Computed values

Q: What does PBE+D3(BJ) give for CuTeBr (Fddd)?
A: The directionally averaged hole effective mass (harmonic mean) is 1.285 m0.

Q: What does SevenNet-l3i5 (machine-learned potential) give for cubic ordered Hf0.25Ti0.75N (Pm-3m)?
A: The bulk modulus is 274 GPa.

Q: What does PBE give for the (11-20) surface of rhombohedral ordered SnS0.4Se0.6 (R-3m) (film 8.4 angstroms in thickness)?
A: The avg. NN distance rNN is 2.730 Å, the film thickness (nucleus to nucleus) is 6.582 Å and the minimum distance between any two atoms is 2.653 Å.

Q: What does PBEsol give for the (11-20) surface of hexagonal CuTi (P-6m2) (film 6.6 angstroms in thickness)?
A: The surface energy per unit area is 1.82 J/m2.

Task: estimate the PBE result for a neutral Li antisite on the Zr site (Li_Zr) in rhombohedral BiRh4ZrLi2 (R-3m) (32 atoms/cell).
Answer: average outward relaxation of the first-neighbor shell around the defect -0.020 Å and largest displacement of a host atom 0.052 Å

Task: estimate the HSE06 result for half-Heusler SnAuY.
Answer: calculated minimum vertical band gap 1.455 eV

Q: What does PBEsol give for the (11-20) surface of rhombohedral GaInPSb (R3m) (film 6.3 angstroms in thickness)?
A: The ionization energy is 4.89 eV.

Task: estimate the PBE result for AlInGa6As8 (Pm).
Answer: volume 24.4 Å3/atom

Q: What does LDA give for an ultrathin sheet of monoclinic SnTa2Se6 (C2/m) (1L) (remark: doubtful: it includes the strain energy of another functional's geometry)?
A: The E_f is -0.53 eV per atom.

Task: estimate the PBE+D3(BJ) result for the (100) surface of orthorhombic Si2CGe (Pmn21) (film 8.2 angstroms in thickness).
Answer: calculated minimum vertical band gap 0.479 eV

Q: What does MACE-MPA-0 (machine-learned potential) give for the (010) surface of monoclinic ordered GaP0.4As0.6 (Cm) (film 5.9 angstroms in thickness)?
A: The surface energy per unit area is 0.63 J/m2.

Q: What does r²SCAN+D3(BJ) give for a sheet of WS3 (P4/ncc) (3 layers)?
A: The ionization energy is 5.97 eV.

Task: estimate the PBEsol result for the (11-20) surface of trigonal ordered Cd0.5Zn0.5Se (P3m1) (film 8.3 angstroms in thickness).
Answer: EA 4.08 eV

Q: What does r2SCAN give for orthorhombic Mg4AsBrCl4 (Amm2)?
A: The bulk modulus is 35 GPa.

Task: estimate the r²SCAN+D3(BJ) result for an ultrathin sheet of trigonal ordered GaSe0.5S0.5 (P3m1) (3 monolayers).
Answer: directionally averaged hole effective mass (harmonic mean) 4.513 m0

Q: What does PET-MAD-S 1.6 (machine-learned potential) give for substitutional Bi on the Sn site (Bi_Sn) in rhombohedral SnIn3Au2 (R3m) (1-in-4 replacement)?
A: The substitutional energy is 0.30 eV.